At the PBE level, tetragonal LiO₄I in No. 88 (remark: doubtful) shows an average nearest-neighbor distance ⟨d_NN⟩ of 1.843 angstrom and a c of 16.16 angstrom.
According to PBE, monoclinic Pd₂Ni₂GeSi₃ in No. 6 (+1.5% uniaxial strain along [001], other dimensions held) has an average nearest-neighbor distance ⟨d_NN⟩ of 2.368 angstrom, a shortest center-to-vertex distance in the Ge coordination polyhedron of 2.436 angstrom and a first-shell Ge bond distance (max.) of 2.697 angstrom.